Calculated properties

formula  method  remark  thermochemical threshold energy at 0 K [eV]
OsO2 + Cl⁺ + 2e⁻ channel in the electron ionization of gas-phase OsO2Cl  CCSD(T)//ωB97X-D3(BJ)  not checked against measurements; some of this molecule's thresholds have a large triples correction  16.95
gas-phase ion-pair formation e⁻ + BCl2(NEt2) → BCl2⁻ + NEt2⁺ (rearranged) + e⁻  ωB97M-V//ωB97X-D3(BJ)  not checked against measurements  9.09